At the PBE level, Sr2TiNbO6 [No. 225] shows a ΔHf of -3.04 eV/atom.
According to r2SCAN, Ga5AlSb3P3 [No. 8] has an electron effective mass m* of 0.10 m_e.
At the LDA level, Sn4GeS3Te2 [R3m] (remark: doubtful: the gap is so narrow that the bands may be crossed or inverted) shows a computed minimum vertical band gap of 0.120 eV.
At the TPSS level, the neutral scandium vacancy (VSc) (site 1 of 3) in Sc5InN6 [No. 164] (relative to the pure elements, supercell of 36 atoms) (remark: doubtful: it includes the strain energy of another functional's geometry) shows a defect formation enthalpy ΔHf of 9.75 eV.
As measured, HGaO2 (α, orthorhombic, Pnma) has an optical gap of 5.27 eV (direct allowed, sol-gel film on quartz annealed at 300 C, UV-VIS absorption). According to LDA, the (010) surface of alpha-HGaO2 [Pnma] (4.5 Å film) has a computed minimum vertical band gap of 2.656 eV.
According to PBEsol, WGe2 (tungsten digermanide) [No. 139] has a mean atomic volume of 14.9 Å³/atom.
According to PET-OMat-S (machine-learned potential), Hg2STe [P3m1] has a mean atomic volume of 31.9 Å³/atom.
At the PBEsol level, molybdenum on the tungsten site (MoW) in tetragonal tungsten trioxide [No. 130] (1 of 8 replaced) (remark: doubtful: the cells may differ in a second way, such as a distortion that only some of them made, so their differences needn't come from the stated change) shows a cell parameter a of 5.309 Å, a cell length c of 7.731 Å, a doped-site bond distance d_avg, averaged over the 5 nearest neighbours of 1.879 Å and a change in cell volume per atom of 0.206 %.